formula & space group & case & theory & remark & result \\
\hline
Li$_3$La$_2$B$_3$O$_9$ & P2$_1$/c & - & r2SCAN & - & calculated energy gap 5.3 eV \\
Ni$_5$Mo & P$\bar{6}$2m & - & r2SCAN & - & ΔH$_f$ 0.0 eV per atom \\
AlSc$_{16}$Bi$_{15}$O$_{48}$ & R3 & - & r²SCANh & - & net magnetization 0.0 μB/atom \\
BaPo & Fm-3m & - & HSE06 & - & calculated minimum direct energy gap 2.59 eV; calculated E$_g$^SOC 1.31 eV \\
ordered Mg$_{0.25}$Cd$_{0.75}$S & P$\bar{4}$3m & - & HSE06 & - & calculated energy gap 2.7 eV \\
hexagonal Pd$_2$Ge & - & H interstitial & r2SCAN & - & binding energy of an extra hydrogen atom to the host lattice -0.55 eV; lattice volume expansion due to a single hydrogen interstitial 3.8 Å³; change in the cell's net magnetic moment due to a single hydrogen interstitial 0.00 μB \\
Ni4Pt12Si16B & Pm & no spin & r2SCAN & - & crystallographic density D$_x$ 10.86 g/cm³; E$_{coh}$ per atom 5.58 eV per atom; density of states at the Fermi level 0.322 per eV per atom \\
Tm2O2Se & P-3m1 & - & r2SCAN & - & ΔH$_f$ -3.5 eV per atom \\
Cs2TaNiSe4 & C2/c & (001) surface & r²SCAN+rVV10 & - & surface energy σ 0.2 J m-2 \\
Hf5CN4 & R-3m & interstitial Cl & r2SCAN & with one N atom pushed out of its site, with the framework broken & binding energy of an extra chlorine atom to the host lattice -6.33 eV \\
padmaite (PdBiSe) & - & (100)-oriented surface & r2SCAN & on (100), S next to Pd, H to Se & dissociation barrier of adsorbed H$_2$S (r2SCAN) 0.54 eV; energy barrier for dissociating gaseous H$_2$S on the surface (r²SCAN) 0.20 eV; r²SCAN co-adsorption energy of adjacent H$_2$S fragments 0.06 eV; r²SCAN transition state energy for dissociative chemisorption of H$_2$S 0.197 eV \\
NaCaSiO$_4$H & P2$_1$ & - & HSE06 & - & calculated minimum direct energy gap 6.29 eV \\